Calculated properties

[r2SCAN] NiCu2Au8 (C2/m): average partial charge on nickel by Bader partitioning = 0.39 e, average partial charge on copper by Bader partitioning = 0.41 e, average partial charge on gold by Bader partitioning = -0.15 e
[r2SCAN+rVV10] La1 Se1 Sn1 (P4/nmm): average partial charge on lanthanum by Bader partitioning = 1.70 e, average partial charge on tin by Bader partitioning = -0.44 e, average partial charge on selenium by Bader partitioning = -1.26 e
[r2SCAN+rVV10] Ag1 B1 Se2 (P21): average partial charge on silver by Bader partitioning = 0.32 e, average partial charge on boron by Bader partitioning = 0.80 e, average partial charge on selenium by Bader partitioning = -0.56 e
[r2SCAN+U] Cl8 Cr1 Li6 (I4/mmm): average partial charge on lithium by Bader partitioning = 0.92 e, average partial charge on chromium by Bader partitioning = 1.38 e, average partial charge on chlorine by Bader partitioning = -0.86 e
[r2SCAN] Au3 Mg1 Sc2 (P4/mmm): average partial charge on scandium by Bader partitioning = 1.67 e, average partial charge on magnesium by Bader partitioning = 1.59 e, average partial charge on gold by Bader partitioning = -1.64 e
[r2SCAN+rVV10] Cs1 Li1 Pa1 Se3 (Cmcm): average partial charge on cesium by Bader partitioning = 0.80 e, average partial charge on lithium by Bader partitioning = 0.87 e, average partial charge on protactinium by Bader partitioning = 2.10 e, average partial charge on selenium by Bader partitioning = -1.26 e
[r2SCAN] La1 Mg6 Zn6 (Immm): average partial charge on lanthanum by Bader partitioning = 1.04 e, average partial charge on zinc by Bader partitioning = -1.41 e
[r2SCAN] Ba3Au3Ga (C2/m): average partial charge on barium by Bader partitioning = 1.23 e, average partial charge on gold by Bader partitioning = -1.22 e, average partial charge on gallium by Bader partitioning = -0.04 e
[r2SCAN] Ca3 Co4 Si4 (I-43m): average partial charge on calcium by Bader partitioning = 1.35 e, average partial charge on cobalt by Bader partitioning = -0.69 e, average partial charge on silicon by Bader partitioning = -0.33 e
[r2SCAN] Co3 Mg2 Sn1 (R-3m): average partial charge on magnesium by Bader partitioning = 1.57 e, average partial charge on cobalt by Bader partitioning = -0.78 e, average partial charge on tin by Bader partitioning = -0.80 e
[r2SCAN+rVV10] Bi2 Mn1 Na3 Se6 (P-1): average partial charge on sodium by Bader partitioning = 0.85 e, average partial charge on bismuth by Bader partitioning = 1.18 e, average partial charge on manganese by Bader partitioning = 1.23 e, average partial charge on selenium by Bader partitioning = -1.02 e
[r2SCAN] Er1 Ge1 Li1 (P-62m): average partial charge on lithium by Bader partitioning = 0.84 e, average partial charge on erbium by Bader partitioning = 1.50 e, average partial charge on germanium by Bader partitioning = -2.34 e
[r2SCAN] CeSc3Ru3 (R3m): average partial charge on cerium by Bader partitioning = 0.87 e, average partial charge on scandium by Bader partitioning = 1.46 e, average partial charge on ruthenium by Bader partitioning = -1.75 e
[r2SCAN] As1 C2 Se3 Y6 (C2/m): average partial charge on yttrium by Bader partitioning = 1.82 e, average partial charge on carbon by Bader partitioning = -2.34 e, average partial charge on arsenic by Bader partitioning = -1.87 e, average partial charge on selenium by Bader partitioning = -1.46 e
[r2SCAN] NaAg2AlF6 (R-3): average partial charge on sodium by Bader partitioning = 0.90 e, average partial charge on silver by Bader partitioning = 0.80 e, average partial charge on aluminum by Bader partitioning = 2.64 e, average partial charge on fluorine by Bader partitioning = -0.86 e
[r2SCAN+U+rVV10] Mn(N2H5)Cl3·2H2O (P21/c): average partial charge on nitrogen by Bader partitioning = -0.79 e, average partial charge on hydrogen by Bader partitioning = 0.54 e, average partial charge on manganese by Bader partitioning = 1.51 e, average partial charge on oxygen by Bader partitioning = -1.26 e, average partial charge on chlorine by Bader partitioning = -0.75 e
[r2SCAN+rVV10] Ge2 Rh1 Se2 Te2 (C2/m): average partial charge on rhodium by Bader partitioning = -0.32 e, average partial charge on germanium by Bader partitioning = 0.62 e, average partial charge on tellurium by Bader partitioning = 0.05 e, average partial charge on selenium by Bader partitioning = -0.51 e
[r2SCAN] Mg3 Pt12 Sc1 (P4/mmm): average partial charge on scandium by Bader partitioning = 1.71 e, average partial charge on magnesium by Bader partitioning = 1.66 e, average partial charge on platinum by Bader partitioning = -0.56 e
[r2SCAN] La2 O6 Ru1 Zn1 (P21/m): average partial charge on lanthanum by Bader partitioning = 2.16 e, average partial charge on zinc by Bader partitioning = 1.34 e, average partial charge on ruthenium by Bader partitioning = 1.80 e, average partial charge on oxygen by Bader partitioning = -1.24 e
[r2SCAN] Au3 Sr3 Zn8 (Immm): average partial charge on strontium by Bader partitioning = 1.37 e, average partial charge on gold by Bader partitioning = -0.97 e, average partial charge on zinc by Bader partitioning = -0.15 e
[r2SCAN] Ga4 Ir1 La2 Rh1 (Amm2): average partial charge on lanthanum by Bader partitioning = 1.45 e, average partial charge on rhodium by Bader partitioning = -1.22 e, average partial charge on iridium by Bader partitioning = -1.57 e, average partial charge on gallium by Bader partitioning = -0.03 e
[r2SCAN] Ca1 Cu2 Zn4 (I4/mmm): average partial charge on calcium by Bader partitioning = 1.31 e, average partial charge on copper by Bader partitioning = -0.22 e, average partial charge on zinc by Bader partitioning = -0.22 e
[r2SCAN+rVV10] Po1 Ra2 Se2 (I4/mmm): average partial charge on radium by Bader partitioning = 1.46 e, average partial charge on polonium by Bader partitioning = -0.47 e, average partial charge on selenium by Bader partitioning = -1.23 e
[r2SCAN] Ca2 Pt2 Sr3 (C2/m): average partial charge on strontium by Bader partitioning = 1.07 e, average partial charge on calcium by Bader partitioning = 1.01 e, average partial charge on platinum by Bader partitioning = -2.61 e